Calculated properties

bismuth oxyselenide (Bi2O2Se) (space group #139)
functional: r²SCAN
remark: without LO-TO splitting
highest zone-center phonon: 435 cm⁻¹

B2PAs (space group #122), uniaxially strained by -4.5% along [110], zero transverse strain
functional: r²SCAN+D3(BJ)
remark: without LO-TO splitting
highest zone-center phonon: 850 cm⁻¹

ordered InP0.25Sb0.75 (space group #38)
functional: r²SCAN
remark: without LO-TO splitting
highest zone-center phonon: 278 cm⁻¹

vanadium(IV) selenide (VSe2) (space group #186), cell parameters taken from VS2
functional: r²SCAN+D3(BJ)
remark: without LO-TO splitting
highest zone-center phonon: 390 cm⁻¹